Simulation summary

ωB97M-V//r2SCAN+rVV10 predicts that the reaction NH2* + benzaldehyde → N=C7H6* + H2O on a-Si₃N₄ with 4.3 NH₂/nm² and 4.3 NH/nm² (1.16 nm² cell) (remark: r2SCAN+rVV10 missed its lab check on barriers; its edge-sharing tetrahedra may be unusually reactive; one patch of a glass that a learned potential made; the saddle may be that of another motion; the slab has a lower form) has an activation barrier (from the adsorbed state) of 1.76 eV and a transition-state energy (relative to the separated reactants) of 0.91 eV.

HSE06-D3(BJ)//r2SCAN+rVV10 gives the reaction O-H* + HfCp2Me2 → O-Hf(C5H5)2Me* + CH4 (HfCp2Me2 = bis(cyclopentadienyl)dimethylhafnium) on methylated amorphous SiO2 (a model of SiOCH), with 2.8 Si-CH3 and 1.4 OH per nm² (1.45 nm² cell) (remark: r2SCAN+rVV10 missed its lab check on barriers; one patch of a glass that a learned potential made; the slab may have a lower form) an activation barrier (from the adsorbed state) of 0.47 eV and a transition-state energy (relative to the separated reactants) of -0.41 eV.

HSE06-D3(BJ)//r2SCAN+rVV10 gives the reaction C2H4(g) → C2H4* (addition to dangling bonds; one C atom bonds to each site) at the two atoms of one dimer (bare Ge and bare Ge) on 2×1-reconstructed Si(001), otherwise H-terminated (2.36 nm² cell) (remark: r2SCAN+rVV10 missed its lab check on barriers) an activation barrier (from the adsorbed state) of 0.34 eV, a transition-state energy (relative to the separated reactants) of -0.39 eV and a reverse barrier of 1.26 eV.

HSE06-D3(BJ)//r2SCAN+rVV10 with a CCSD(T) cluster correction predicts that the etch step (*Si)3Si• + BCl3(g) → (*Si)3SiCl + BCl2(g) (the dangling bond taking Cl from BCl3) on Si(111) capped by a monolayer of F, one on each topmost Si (1.15 nm² cell) (remark: this method missed its lab check on barriers; semilocal DFT tends to lower or remove radicals' barriers) has an activation barrier (from the adsorbed state) of 1.28 eV, a transition-state energy (relative to the separated reactants) of 0.97 eV, a reverse barrier (from the adsorbed products) of 0.25 eV and an overall barrier (largest rise from any state to a later one, desorption included) of 1.28 eV.